Simulation summary

When CaFeAs2O7 (space group P21/c) is calculated with r2SCAN+U, the CB effective mass me* at 13° from the a* direction is 0.45 m_0, the electron mass 13° off the c-axis is 0.49 m_0 and the electron effective mass along b is 0.53 m_0.